Simulation summary

methylated amorphous SiO2 with 2.8 × 10¹⁴ Si-CH3/cm² and 1.4 × 10¹⁴ OH/cm² (SiOCH model), chlorotrimethylsilane adsorbed, A = 1.45 nm² per cell
functional: transition-state theory on ωB97M-V//r2SCAN+rVV10
remark: not checked against measurements; one patch of a glass that a learned potential made; the slab may have a lower form
Arrhenius desorption activation energy of the intact molecule at 250 °C: 0.53 eV
log10[k_des,mol (s⁻¹)] at 150 °C: 9.9
log10[k_des,mol (s⁻¹)] at 250 °C: 11.2
log10[k_des,mol (s⁻¹)] at 350 °C: 12.0
log10[k_des,mol (s⁻¹)] at 450 °C: 12.5